Computed values

At the ωB97M-V//ωB97X-D3(BJ) level, the gas-phase dissociation SiCl2(OtBu)⁺ → SiCl(OtBu)⁺ + Cl (remark: not checked against measurements) shows a ΔE<sub>diss</sub>(0 K) of 4.54 eV. At the r²SCAN level, Nb substituting for Ga in alpha-Ga<sub>2</sub>O<sub>3</sub> shows a nearest-neighbour Nb–O distance, charge state +2 of 1.90 Å and an off-centre displacement of the Nb atom at charge +2 of 0.00 Å. At the rev-vdW-DF2 level, the band of the Si-F stretch of F bonded to Si (the higher in wavenumber of 2 such; one mode per cell) on α-quartz SiO2(0001) with 9.7 F per nm² (1.4 nm² cell) (remark: not checked against measurements) shows a per-cell infrared absorption intensity for light polarized normal to the surface of 470 km/mol. At the optB88-vdW//rev-vdW-DF2 level, *CH<sub>3</sub>OH → *CH<sub>3</sub>O + *H over Pt(111) (remark: the same calculation in rev-vdW-DF2 missed its lab check) shows a forward activation barrier from the adsorbed reactant of 0.83 eV and an energy of the activated complex relative to the reactant in the gas phase of 0.23 eV.